HSE06 ΔSCF on r²SCAN+rVV10 geometries run on β-Si3N4(0001) surface with 6.0 NH2 and 6.0 NH groups per nm², surface Si atom (bonded to 3 N, and to S of the adsorbate; 1.4 Å below the adsorbate-free surface's top heavy atom) beside reacted atomic S (turned into H2NS (with NH2 from the slab, on Si)), θ = 0.67 nm⁻² (remark: its lab check passed, but had no case like this; other products may be lower) finished: silicon 2p3/2 ionisation energy referred to the adsorbate-free surface's vacuum level after calibration against a single measured line = 104.87 eV, binding energy offset of the silicon 2p3/2 photoemission peak from the substrate's own peak = 0.19 eV
r²SCAN ΔSCF on r²SCAN+rVV10 geometries run on dimerized Si(100) (2×1) with a monolayer of H, one on each dimer atom, surface Si atom (bonded to 3 Si, and to Si of the adsorbate; level with the adsorbate-free surface's top heavy atom) beside the adsorbed product of the step Si-H* + SiHCl3 → Si-SiHCl2* + HCl, θ = 0.85 nm⁻² (remark: its lab check passed, but had no case like this; the product may have lower forms) finished: silicon 2p3/2 ionisation energy referred to the adsorbate-free surface's vacuum level after calibration against a single measured line = 104.02 eV, binding energy offset of the silicon 2p3/2 photoemission peak from the substrate's own peak = 0.17 eV, Si 2p3/2 XPS shift due to initial-state effects, measured from the substrate's own peak = 0.04 eV, final-state component of the Si 2p3/2 CLS (referenced to the substrate line) = 0.13 eV
PBEsol ΔSCF on r²SCAN+rVV10 geometries run on clean NiSi(010) (Pnma setting, b the shortest axis), surface Si atom (bonded to 4 Ni and Si, and to C of the adsorbate; 0.1 Å above the adsorbate-free surface's top heavy atom) beside intact adsorbed CF2, θ = 0.89 nm⁻² (remark: its lab check passed, but had no case like this; the thin slab distorts; the surface is metastable, as it has a lower form; at best metastable, as a reacted form is lower; a bond of the surface opens) finished: Si 2p3/2 BE (vs. EF, one-point calibration to experiment) = 99.43 eV, binding energy offset of the silicon 2p3/2 photoemission peak from the substrate's own peak = -0.34 eV
HSE06 ΔSCF on r²SCAN+rVV10 geometries run on amorphous SiO2 bearing 4.1 OH groups per square nanometer, surface Si atom (bonded to 3 O, and to C of the adsorbate; 0.9 Å below the adsorbate-free surface's top heavy atom) beside reacted AlMe3 (split into C2H6Al (on O) and CH3 (on Si)), θ = 0.69 nm⁻² (remark: its lab check passed, but had no case like this; one small patch, and a learned potential made the glass; the surface is metastable, as it has a lower form; other products may be lower) finished: silicon 2p3/2 ionisation energy referred to the adsorbate-free surface's vacuum level after calibration against a single measured line = 108.93 eV, binding energy offset of the silicon 2p3/2 photoemission peak from the substrate's own peak = 0.01 eV